Calculated properties

crystal	system	method	remark	result
Ir on one Si site 2.7 Å below the Si-terminated hexagonal MoSi2(10-11) surface	-	rev-vdW-DF2	this method missed its lab check on pure metals	substitutional formation energy E_form (Ir supplied by solid iridium, Si removed to solid silicon) 1.18 eV; solute segregation energy (zero at the corresponding site 4.5 Å deep, negative where this site is more stable) -0.58 eV
Sn in place of one Si atom 2.8 Å below the Si/Ti-terminated C54-TiSi2(131) surface	axes a < b < c	BEEF-vdW on rescaled rev-vdW-DF2 geometries	the same calculation in rev-vdW-DF2 missed its lab check on pure metals	formation energy of substitutional Sn on the Si site (relative to bulk solid α-Sn and Si) 1.59 eV; solute segregation energy (zero at the corresponding site 4.6 Å deep, negative where this site is more stable) 0.07 eV